Calculated properties

1. Hf3GeO8 (I-42m): r2SCAN+D3(BJ) computed max. energy gap near E_F 5.229 eV, computed gap between the highest occupied and lowest unoccupied levels 5.229 eV
2. SrMgPt2Sn (I-4m2): PBEsol DOS within ~0.4 eV of E_F 0.466 states/eV per atom
3. SrHN (Cmcm), (001) surface, 13.6 Å film: PBEsol EA 1.41 eV
4. BaBi5(100) (Immm), 5.1 Å thick: HSE06 vacuum work function 3.75 eV
5. Rh4Co (I4/m), (110) surface, 12.5 Å film: r2SCAN+rVV10 DOS within ~0.2 eV of E_F 1.326 states/eV per atom, spin polarization ratio near the Fermi energy -3.11 %, maximum atom-resolved spin moment 2.293 Bohr magnetons
6. NbWMo2Si2Ge6 (Imm2): LDA atomic volume 14.5 Å^3/atom
7. D022 niobium trialuminide, Al-site vanadium (site 2 of 2), substituted fraction x = 1/27: r2SCAN substitution energy 1.51 eV
8. Ti2FeIr (P4/mmm): r2SCAN formation energy -0.65 eV atom⁻¹